| formula | method | remark | shortest bond from adsorbate Ir to surface Ir [Å] | shortest bond from adsorbate C to surface Ir [Å] | shortest bond from adsorbate O to surface Ir [Å] | longest Ir-C bond length within the adsorbate [Å] | longest C-O bond length within the adsorbate [Å] | longest C-C bond length within the adsorbate [Å] |
|---|---|---|---|---|---|---|---|---|
| Ir(CF3C(O)CC(CF3)O)(CO)2 adsorbed on Ir(211) | rev-vdW-DF2 | some starts fell apart, so it may be short-lived | 2.73 | 2.04 | 2.06 | 2.12 | 1.33 | 1.54 |